DFT results

single adatom of Ru on W(110) with one quarter of its top-layer sites taken by Mn / PBEsol (remark: the added element's arrangement is assumed) / shortest adatom–Mn bond length at the global-minimum site 2.26 angstrom / elevation above the unadsorbed surface's outermost atom at the energetically lowest site 1.54 angstrom / atoms-in-molecules (AIM) charge at the lowest-energy site -0.57 e / size of the adatom's Hirshfeld spin moment at its lowest-energy binding site 0.02 μ_B